Computed values

tetragonal scandium iron zinc germanide (Sc$_2$FeZn$_4$Ge$_2$) in I4/mmm, no. 139, using the Sc$_2$FeAl$_4$Ge$_2$ cell parameters by PBEsol → density of states within about 0.2 eV of the Fermi level 0.553 states/eV per atom, spin polarisation near the Fermi level -33.83 %, shear modulus (Hill average) 41.95 GPa, Young's modulus (Hill average) 108.7 GPa, elastic constant C11 143.3 GPa, elastic constant C12 39.35 GPa
monoclinic Cu$_2$HgSnS$_2$Te$_2$ in C2, no. 5 by OFR2 → density of states within about 0.2 eV of the Fermi level 0.049 states/eV per atom
orthorhombic intermetallic Ni$_3$Cu$_3$Ga$_2$ in Pmmm, no. 47, +3% (010) biaxial strain by HSE06 → density of states within about 0.2 eV of the Fermi level 0.202 states/eV per atom
rock-salt thorium nitride in Fm$\bar{3}$m, no. 225 by rVV10 → density of states within about 0.2 eV of the Fermi level 0.505 states/eV per atom, mean Fermi velocity 6.924 10⁵ m/s, shear modulus (Hill average) 86.67 GPa, Young's modulus (Hill average) 222.7 GPa, elastic constant C11 317.0 GPa, elastic constant C12 100.5 GPa
trigonal intermetallic Li$_7$Ni$_2$ in P$\bar{3}$1m, no. 162 by BEEF-vdW → density of states within about 0.2 eV of the Fermi level 0.600 states/eV per atom
cubic intermetallic UPt$_2$In in Fm$\bar{3}$m, no. 225 by LDA (remark: not the ground state) → density of states within about 0.2 eV of the Fermi level 1.620 states/eV per atom, mean Fermi velocity 2.294 10⁵ m/s, spin polarisation near the Fermi level 38.42 %, largest spin moment on one atom 1.236 μB
orthorhombic ordered Sn$_{0.6}$Si$_{0.1}$Ge$_{0.3}$ in Imm2, no. 44 by HSE06 → density of states within about 0.2 eV of the Fermi level 0.035 states/eV per atom
tetragonal intermetallic BaMg$_2$LaFe in P4/mmm, no. 123, -1% (001) biaxial strain by TM → density of states within about 0.2 eV of the Fermi level 0.894 states/eV per atom, energy relative to the unstrained cell 1.157 meV/atom, mean in-plane stress, positive in tension -0.735 GPa
tetragonal intermetallic Co$_2$NiAl$_3$ in P4/mmm, no. 123 by PBEsol+SOC → density of states within about 0.2 eV of the Fermi level 0.567 states/eV per atom
monoclinic Hf$_2$NbS$_5$Te in Cm, no. 8, -1.5% [100] uniaxial strain, lateral dimensions fixed by v2-sregTM → density of states within about 0.2 eV of the Fermi level 0.377 states/eV per atom
tetragonal cesium lutetium bismuth sulfide (Cs$_2$Lu$_2$Bi$_2$S) in I4/mmm, no. 139, uniaxial strain ∥ [100]: +2.4% by HSE06 → density of states within about 0.2 eV of the Fermi level 0.192 states/eV per atom
rock-salt InAs in Fm-3m, at 3 GPa by LDA → density of states within about 0.2 eV of the Fermi level 0.515 states/eV per atom, mean Fermi velocity 9.106 10⁵ m/s
tetragonal intermetallic Sr$_2$Au$_3$AlPb$_4$ in P$\bar{4}$m2, no. 115 by vdW-DF3-opt1 → density of states within about 0.2 eV of the Fermi level 0.384 states/eV per atom
tetragonal intermetallic NbMoAl$_6$ in P4/mmm, no. 123, uniaxial strain ∥ [001]: -3% by WC → density of states within about 0.2 eV of the Fermi level 0.506 states/eV per atom
orthorhombic magnesium zinc antimonide (Mg$_2$ZnSb$_2$) in Ibam, no. 72 by HSE06 → density of states within about 0.2 eV of the Fermi level 0.103 states/eV per atom
Zr2Sn in I4/mmm by PBEsol → density of states within about 0.2 eV of the Fermi level 0.678 states/eV per atom, energy relative to the I4/mcm structure -41.49 meV/atom
orthorhombic intermetallic VPdAu in Pmmm, no. 47, uniaxial strain ∥ [001]: +2% by r2SCAN → density of states within about 0.2 eV of the Fermi level 0.716 states/eV per atom, energy relative to the unstrained cell 3.390 meV/atom, uniaxial stress, positive in tension 3.512 GPa
tetragonal palladium silicide (Pd$_6$Si) in P4/mmm, no. 123, at 6 gigapascals by OFR2 → density of states within about 0.2 eV of the Fermi level 0.564 states/eV per atom
tetragonal intermetallic Ti$_6$RhCu in I4/mmm, no. 139 by PBEsol → density of states within about 0.2 eV of the Fermi level 0.961 states/eV per atom
monoclinic strontium tantalum oxide (SrTaO$_2$) in C2/m, no. 12, using the CaTaO$_2$ cell parameters by OFR2 → density of states within about 0.2 eV of the Fermi level 0.369 states/eV per atom
Pb3SeTe2 in Cmmm, at 6 GPa by PBEsol → density of states within about 0.2 eV of the Fermi level 0.544 states/eV per atom
InCu2Sb in P4/mmm by LDA → density of states within about 0.2 eV of the Fermi level 0.434 states/eV per atom, mean Fermi velocity 9.730 10⁵ m/s
hexagonal magnesium platinum palladium germanide (Mg$_4$PtPdGe$_2$) in P$\bar{6}$m2, no. 187 by LAK → density of states within about 0.2 eV of the Fermi level 0.217 states/eV per atom
rhombohedral Zr$_3$Se$_5$Te in R3, no. 146, -4.5% (0001) biaxial strain, out-of-plane dimension fixed by HSE06+D3(BJ) → density of states within about 0.2 eV of the Fermi level 0.041 states/eV per atom